DFT results

Calculations on the aqueous half-reaction [Cu(NH2OH)2(H2O)4]²⁺ + e⁻ ⇌ [Cu(NH2OH)2(H2O)]⁺ + 3 H2O (ligand, in any protonation state: hydroxylamine) with PBE0-D3(BJ)/SMD//B3LYP-D4 with no outer waters and a literature proton hydration energy (remark: the same calculation in ωB97M-V/SMD missed its lab check; the method's mean absolute error on like measurements is 0.38 V) yield a standard reduction potential vs. SHE of 0.57 V.
Calculations on the aqueous half-reaction [MoO(OH)3(H2O)] + H2O + H⁺ + e⁻ ⇌ [Mo(OH)4(H2O)2] with PBE0-D3(BJ)/SMD//B3LYP-D4 with no outer waters (remark: the same calculation in ωB97M-V/SMD missed its lab check; the method's mean absolute error on like measurements is 0.38 V) yield a standard reduction potential vs. SHE of -0.55 V.
With r2SCAN-D4/SMD//B3LYP-D4 with no outer waters and a literature proton hydration energy, we obtain for the aqueous half-reaction [Cu(C2H3N3)(H2O)5]²⁺ + e⁻ ⇌ [Cu(C2H3N3)(H2O)2]⁺ + 3 H2O (ligand, in any protonation state: 1,2,4-triazole) (remark: the same calculation in ωB97M-V/SMD missed its lab check; the method's mean absolute error on like measurements is 0.26 V) a standard reduction potential vs. SHE of 0.46 V.
With LC-ωPBE-D3(BJ)/SMD//B3LYP-D4 with no outer waters, we obtain for the aqueous half-reaction [RuOF3(OH)(H2O)] + 2 H⁺ + 2 e⁻ ⇌ [RuF3(OH)(H2O)2] (remark: the same calculation in ωB97M-V/SMD missed its lab check; the method's mean absolute error on like measurements is 0.44 V) a standard reduction potential vs. SHE of 1.85 V.
Calculations on the aqueous half-reaction [CrO3Cl2]²⁻ + H2O + 3 H⁺ + 3 e⁻ ⇌ [CrCl2(OH)3(H2O)]²⁻ with r2SCAN-D4/SMD//B3LYP-D4 with no outer waters (remark: the same calculation in ωB97M-V/SMD missed its lab check; the method's mean absolute error on like measurements is 0.26 V) yield a standard reduction potential vs. SHE of 0.71 V.
Calculations on the aqueous half-reaction [CuBr(H2O)4]⁺ + e⁻ ⇌ [CuBr(H2O)3] + H2O with ωB97M-V/SMD//B3LYP-D4 with no outer waters and a literature proton hydration energy (remark: this method missed its lab check; the method's mean absolute error on like measurements is 0.49 V) yield a standard reduction potential vs. SHE of 0.78 V.
Calculations on the aqueous half-reaction [Co(OH)(H2O)5]²⁺ + H⁺ + e⁻ ⇌ [Co(H2O)6]²⁺ with LC-ωPBE-D3(BJ)/SMD//B3LYP-D4 with no outer waters (remark: the same calculation in ωB97M-V/SMD missed its lab check; the method's mean absolute error on like measurements is 0.44 V) yield a standard reduction potential vs. SHE of 2.45 V.
Calculations on the aqueous half-reaction [MoOF5]⁻ + e⁻ ⇌ [MoOF5]²⁻ with ωB97M-V/C-PCM//B3LYP-D4 with no outer waters and a literature proton hydration energy (remark: the same calculation in ωB97M-V/SMD missed its lab check) yield a standard reduction potential vs. SHE of 0.81 V.
Calculations on the aqueous half-reaction [MoCl(OH)3(H2O)2] + e⁻ ⇌ [MoCl(OH)3(H2O)2]⁻ with LC-ωPBE-D3(BJ)/SMD//B3LYP-D4 with no outer waters and a literature proton hydration energy (remark: the same calculation in ωB97M-V/SMD missed its lab check; the method's mean absolute error on like measurements is 0.44 V; a structure keeps a stray imaginary mode) yield a standard reduction potential vs. SHE of -0.87 V.
Calculations on the aqueous half-reaction [Sn(C2O4)(OH)2(H2O)2] + 2 H⁺ + 2 e⁻ ⇌ [Sn(C2O4)(H2O)2] + 2 H2O (ligand, in any protonation state: oxalate) with ωB97M-V/SMD//B3LYP-D4 with 12 explicit outer waters plus a DLPNO-CCSD(T) correction found without them (remark: the method's mean absolute error on like measurements is 0.09 V) yield a standard reduction potential vs. SHE of 0.10 V.
Calculations on the aqueous half-reaction [MoOCl2(OH)2(H2O)]⁻ + e⁻ ⇌ [MoCl2(OH)4]²⁻ with ωB97M-V/SMD//B3LYP-D4 with no outer waters and a literature proton hydration energy (remark: this method missed its lab check; the method's mean absolute error on like measurements is 0.49 V) yield a standard reduction potential vs. SHE of -0.66 V.
With LC-ωPBE-D3(BJ)/SMD//B3LYP-D4 with no outer waters and a literature proton hydration energy, we obtain for the aqueous half-reaction [Cu(H3SiO4)(H2O)5]⁺ + e⁻ ⇌ [Cu(H3SiO4)(H2O)] + 4 H2O (ligand, in any protonation state: silicate) (remark: the same calculation in ωB97M-V/SMD missed its lab check; the method's mean absolute error on like measurements is 0.44 V) a standard reduction potential vs. SHE of 0.83 V.
Calculations on the aqueous half-reaction [Ce(C2H5NO2)(OH)(H2O)5]³⁺ + H2O + e⁻ ⇌ [Ce(C2H4NO2)(H2O)7]²⁺ (ligand, in any protonation state: glycinate) with LC-ωPBE-D3(BJ)/SMD//B3LYP-D4 with no outer waters and a literature proton hydration energy (remark: the same calculation in ωB97M-V/SMD missed its lab check; the method's mean absolute error on like measurements is 0.44 V) yield a standard reduction potential vs. SHE of 1.92 V.
With PBE0-D3(BJ)/SMD//B3LYP-D4 with 12 explicit outer waters, we obtain for the coupled transfer of 2 e⁻ and 2 H⁺ to the [SnF2(OH)3(H2O)]⁻ anion in water to form [SnF2(OH)]⁻ plus 3 H2O (remark: the method's mean absolute error on like measurements is 0.19 V) a standard reduction potential vs. SHE of 0.27 V.
With ωB97M-V/SMD//B3LYP-D4 with 12 explicit outer waters, we obtain for the aqueous half-reaction [MoO4]²⁻ + 2 H2O + H⁺ + e⁻ ⇌ [MoO(OH)5]²⁻ (remark: the method's mean absolute error on like measurements is 0.19 V) a standard reduction potential vs. SHE of -0.42 V.
Calculations on the aqueous half-reaction [Ru(NH3)(H2O)5]³⁺ + e⁻ ⇌ [Ru(NH3)(H2O)5]²⁺ with ωB97M-V/SMD//B3LYP-D4 with no outer waters and a literature proton hydration energy (remark: this method missed its lab check; the method's mean absolute error on like measurements is 0.49 V) yield a standard reduction potential vs. SHE of 0.99 V.
Calculations on the aqueous half-reaction [MoO3F(H2O)]⁻ + H⁺ + e⁻ ⇌ [MoOF(OH)3]⁻ with PBE0-D3(BJ)/SMD//B3LYP-D4 with no outer waters (remark: the same calculation in ωB97M-V/SMD missed its lab check; the method's mean absolute error on like measurements is 0.38 V) yield a standard reduction potential vs. SHE of 0.11 V.
Calculations on the aqueous half-reaction [Fe(CN)6]³⁻ + e⁻ ⇌ [Fe(CN)6]⁴⁻ (ligand, in any protonation state: cyanide) with r2SCAN-D4/SMD//B3LYP-D4 with no outer waters and a literature proton hydration energy (remark: the same calculation in ωB97M-V/SMD missed its lab check; the method's mean absolute error on like measurements is 0.26 V; a species' energy may be somewhat high, as it was relaxed in another filling of its open shell) yield a standard reduction potential vs. SHE of -0.02 V.
With ωB97M-V/SMD//B3LYP-D4 with 12 explicit outer waters, we obtain for the aqueous half-reaction [IrCl2(H2O)4]²⁺ + e⁻ ⇌ [IrCl2(H2O)4]⁺ (remark: the method's mean absolute error on like measurements is 0.19 V) a standard reduction potential vs. SHE of 1.65 V.
Calculations on the aqueous half-reaction [Fe(NH3)2(H2O)4]³⁺ + e⁻ ⇌ [Fe(NH3)2(H2O)4]²⁺ with PBE0-D3(BJ)/SMD//B3LYP-D4 with 12 explicit outer waters (remark: the method's mean absolute error on like measurements is 0.19 V) yield a standard reduction potential vs. SHE of 0.78 V.
Calculations on the aqueous half-reaction [Ce(HO2)3(H2O)4]⁺ + e⁻ ⇌ [Ce(HO2)3(H2O)3] + H2O (ligand, in any protonation state: peroxide) with r2SCAN-D4/SMD//B3LYP-D4 with no outer waters and a literature proton hydration energy (remark: the same calculation in ωB97M-V/SMD missed its lab check; the method's mean absolute error on like measurements is 0.26 V; Ce's f orbital was held fixed, which can move it by several kJ/mol) yield a standard reduction potential vs. SHE of -0.55 V.
Calculations on the aqueous half-reaction [RuF(H2O)5]³⁺ + e⁻ ⇌ [RuF(H2O)5]²⁺ with r2SCAN-D4/SMD//B3LYP-D4 with 12 explicit outer waters (remark: the method's mean absolute error on like measurements is 0.30 V) yield a standard reduction potential vs. SHE of 0.74 V.
Calculations on the aqueous half-reaction [SnF4(H2O)2] + 2 e⁻ ⇌ [SnF4]²⁻ + 2 H2O with PBE0-D3(BJ)/SMD//B3LYP-D4 with 12 explicit outer waters (remark: the method's mean absolute error on like measurements is 0.19 V) yield a standard reduction potential vs. SHE of -0.07 V.
Calculations on the aqueous half-reaction [MoO2Cl(OH)(H2O)2] + H⁺ + e⁻ ⇌ [MoOCl(OH)2(H2O)2] with ωB97M-V/C-PCM//B3LYP-D4 with no outer waters (remark: the same calculation in ωB97M-V/SMD missed its lab check) yield a standard reduction potential vs. SHE of 0.42 V.
With ωB97M-V/SMD//B3LYP-D4 with no outer waters and a literature proton hydration energy, we obtain for the aqueous half-reaction [Cu(C3H4N2)(H2O)4]²⁺ + e⁻ ⇌ [Cu(C3H4N2)(H2O)2]⁺ + 2 H2O (ligand, in any protonation state: imidazole) (remark: this method missed its lab check; the method's mean absolute error on like measurements is 0.49 V) a standard reduction potential vs. SHE of 0.83 V.
With ωB97M-V/C-PCM//B3LYP-D4 with no outer waters, we obtain for the aqueous half-reaction [SnF3(OH)3]²⁻ + 2 H⁺ + 2 e⁻ ⇌ [SnF3(OH)]²⁻ + 2 H2O (remark: the same calculation in ωB97M-V/SMD missed its lab check) a standard reduction potential vs. SHE of -0.06 V.
With PBE0-D3(BJ)/SMD//B3LYP-D4 with no outer waters and a literature proton hydration energy, we obtain for the aqueous half-reaction [CrF2(H2O)4]⁺ + e⁻ ⇌ [CrF2(H2O)3] + H2O (remark: the same calculation in ωB97M-V/SMD missed its lab check; the method's mean absolute error on like measurements is 0.38 V) a standard reduction potential vs. SHE of -0.48 V.
With LC-ωPBE-D3(BJ)/SMD//B3LYP-D4 with no outer waters, we obtain for the aqueous half-reaction [VO2(H2O)4]⁺ + H⁺ + e⁻ ⇌ [VO(OH)(H2O)4]⁺ (remark: the same calculation in ωB97M-V/SMD missed its lab check; the method's mean absolute error on like measurements is 0.44 V) a standard reduction potential vs. SHE of 1.17 V.
Calculations on the aqueous half-reaction [SnF(OH)5]²⁻ + 2 H⁺ + 2 e⁻ ⇌ [SnF(OH)3]²⁻ + 2 H2O with LC-ωPBE-D3(BJ)/SMD//B3LYP-D4 with no outer waters (remark: the same calculation in ωB97M-V/SMD missed its lab check; the method's mean absolute error on like measurements is 0.44 V) yield a standard reduction potential vs. SHE of -0.21 V.
Calculations on the aqueous half-reaction [MoOF4(HF)] + H⁺ + e⁻ ⇌ [MoF5(H2O)] with ωB97M-V/SMD//B3LYP-D4 with no outer waters (remark: this method missed its lab check; the method's mean absolute error on like measurements is 0.49 V) yield a standard reduction potential vs. SHE of 0.48 V.
Calculations on the aqueous half-reaction [MoOF5]²⁻ + H⁺ + e⁻ ⇌ [MoF5(OH)]²⁻ with ωB97M-V/SMD//B3LYP-D4 with no outer waters (remark: this method missed its lab check; the method's mean absolute error on like measurements is 0.49 V) yield a standard reduction potential vs. SHE of -0.22 V.
With LC-ωPBE-D3(BJ)/SMD//B3LYP-D4 with no outer waters and a literature proton hydration energy, we obtain for the half-reaction [Mo(OH)3(H2O)3]⁺(aq) + e⁻ → [Mo(OH)3(H2O)3](aq) (remark: the same calculation in ωB97M-V/SMD missed its lab check; the method's mean absolute error on like measurements is 0.44 V) a standard reduction potential vs. SHE of -0.62 V.